First-principles data

Q: What does G0W0@ωB97X-D3(BJ)//ωB97X-D3(BJ) give for gaseous RuCl2(CO)2 (name: dicarbonyldichlororuthenium) (remark: not checked against measurements)?
A: The ionisation energy of occupied level 7, counted from the highest, degenerate levels grouped is 13.5 eV, the ionisation energy of occupied level 8, counted from the highest, degenerate levels grouped is 17.0 eV, the ionisation energy of occupied level 9, counted from the highest, degenerate levels grouped is 17.3 eV, the ionisation energy of occupied level 10, counted from the highest, degenerate levels grouped is 17.5 eV, the ionisation energy of occupied level 11, counted from the highest, degenerate levels grouped is 17.8 eV and the ionisation energy of occupied level 12, counted from the highest, degenerate levels grouped is 20.3 eV.

Task: estimate the G0W0@ωB97X-D3(BJ)//ωB97X-D3(BJ) result for gaseous GeHI3 (name: triiodogermane).
Answer: ionisation energy of occupied level 7, counted from the highest, degenerate levels grouped 17.5 eV

Task: estimate the G0W0@ωB97X-D3(BJ)//ωB97X-D3(BJ) result for gaseous Ta(O)Me2 (name: dimethyloxotantalum) (remark: not checked against measurements).
Answer: ionisation energy of occupied level 7, counted from the highest, degenerate levels grouped 14.5 eV, ionisation energy of occupied level 8, counted from the highest, degenerate levels grouped 22.1 eV and ionisation energy of occupied level 9, counted from the highest, degenerate levels grouped 26.9 eV

Task: estimate the G0W0@ωB97X-D3(BJ)//ωB97X-D3(BJ) result for gaseous TiCp2Me2 (name: bis(cyclopentadienyl)dimethyltitanium) (remark: not checked against measurements).
Answer: ionisation energy of occupied level 7, counted from the highest, degenerate levels grouped 13.4 eV, ionisation energy of occupied level 8, counted from the highest, degenerate levels grouped 13.7 eV, ionisation energy of occupied level 9, counted from the highest, degenerate levels grouped 13.8 eV, ionisation energy of occupied level 10, counted from the highest, degenerate levels grouped 13.8 eV, ionisation energy of occupied level 11, counted from the highest, degenerate levels grouped 17.6 eV and ionisation energy of occupied level 12, counted from the highest, degenerate levels grouped 18.0 eV

Q: What does G0W0@ωB97X-D3(BJ)//ωB97X-D3(BJ) give for gaseous BMe(OMe)2 (name: dimethoxy(methyl)borane)?
A: The ionisation energy of occupied level 7, counted from the highest, degenerate levels grouped is 15.0 eV, the ionisation energy of occupied level 8, counted from the highest, degenerate levels grouped is 15.5 eV, the ionisation energy of occupied level 9, counted from the highest, degenerate levels grouped is 16.0 eV, the ionisation energy of occupied level 10, counted from the highest, degenerate levels grouped is 16.1 eV, the ionisation energy of occupied level 11, counted from the highest, degenerate levels grouped is 16.9 eV and the ionisation energy of occupied level 12, counted from the highest, degenerate levels grouped is 17.8 eV.

Task: estimate the G0W0@ωB97X-D3(BJ)//ωB97X-D3(BJ) result for gaseous MoCl4I (name: tetrachloroiodomolybdenum) (remark: not checked against measurements).
Answer: ionisation energy of occupied level 7, counted from the highest, degenerate levels grouped 12.4 eV, ionisation energy of occupied level 8, counted from the highest, degenerate levels grouped 12.6 eV, ionisation energy of occupied level 9, counted from the highest, degenerate levels grouped 12.9 eV, ionisation energy of occupied level 10, counted from the highest, degenerate levels grouped 13.3 eV, ionisation energy of occupied level 11, counted from the highest, degenerate levels grouped 13.9 eV and ionisation energy of occupied level 12, counted from the highest, degenerate levels grouped 14.1 eV

Task: estimate the G0W0@ωB97X-D3(BJ)//ωB97X-D3(BJ) result for gaseous Hf(NEtMe)4 (name: tetrakis(ethylmethylamido)hafnium (TEMAH)) (remark: not checked against measurements).
Answer: ionisation energy of occupied level 7, counted from the highest, degenerate levels grouped 12.6 eV, ionisation energy of occupied level 8, counted from the highest, degenerate levels grouped 12.8 eV, ionisation energy of occupied level 9, counted from the highest, degenerate levels grouped 13.2 eV, ionisation energy of occupied level 10, counted from the highest, degenerate levels grouped 13.7 eV, ionisation energy of occupied level 11, counted from the highest, degenerate levels grouped 14.2 eV and ionisation energy of occupied level 12, counted from the highest, degenerate levels grouped 14.4 eV

Task: estimate the G0W0@ωB97X-D3(BJ)//ωB97X-D3(BJ) result for gaseous YCl2(OMe) (name: dichloro(methoxo)yttrium) (remark: not checked against measurements).
Answer: ionisation energy of occupied level 7, counted from the highest, degenerate levels grouped 15.4 eV, ionisation energy of occupied level 8, counted from the highest, degenerate levels grouped 15.8 eV, ionisation energy of occupied level 9, counted from the highest, degenerate levels grouped 22.2 eV, ionisation energy of occupied level 10, counted from the highest, degenerate levels grouped 23.6 eV, ionisation energy of occupied level 11, counted from the highest, degenerate levels grouped 29.9 eV and ionisation energy of occupied level 12, counted from the highest, degenerate levels grouped 33.6 eV